First-principles data

Pb4Bi4Se5Te5 [Pm], +2.4% biaxial strain in the (001) plane
functional: r2SCAN+rVV10
volume: 32.4 Å3/atom

Ag1 As2 Ca1 [P4/nmm, #129]
functional: PBEsol
remark: without LO-TO splitting
ω_max(Γ): 201 cm-1

As3 Mo2 [C2/m, #12], uniaxial [001] strain of -1%
functional: PBEsol+DMFT
largest long-lived d-shell local moment in the paramagnetic state: 0.120 μB
maximum short-time (τ = 0) d-shell moment: 1.759 μB
quasi-particle mass in units of the bare band mass: 1.099

Al1 B2 Lu1 O6 [R-3, #148], (0001) in-plane biaxial strain of +2.4%
functional: HSE06
volume: 9.8 Å3/atom